{"formula": "trigonal Hf₃PdNiAuAl₃", "sg": "P3", "case": "neutral Pd_Hf center, 27-atom supercell", "xc": "r2SCAN+SOC", "near-Fermi-level density of states (DOS, window half-width ≈ 0.4 eV) [states/eV per atom]": 0.522}
{"formula": "cubic ZnAg", "sg": "Fd3̄m", "xc": "r2SCAN meta-GGA", "near-Fermi-level density of states (DOS, window half-width ≈ 0.4 eV) [states/eV per atom]": 0.251}
{"formula": "trigonal Nb₃PtS₈", "sg": "P3̄m1", "xc": "rVV10", "near-Fermi-level density of states (DOS, window half-width ≈ 0.4 eV) [states/eV per atom]": 0.628, "shear modulus (VRH average) [GPa]": 20.61, "VRH-averaged elastic modulus E [GPa]": 52.97, "stiffness matrix element C11 [GPa]": 99.06, "stiffness matrix element C12 [GPa]": 32.39, "stiffness matrix element C13 [GPa]": 22.10}
{"formula": "Sn3Ge5", "sg": "P-4m2", "case": "Al substituting for Ge (next to 2 Ge and 2 Sn), 1 in 20", "xc": "DFT (PBEsol)", "near-Fermi-level density of states (DOS, window half-width ≈ 0.4 eV) [states/eV per atom]": 0.137}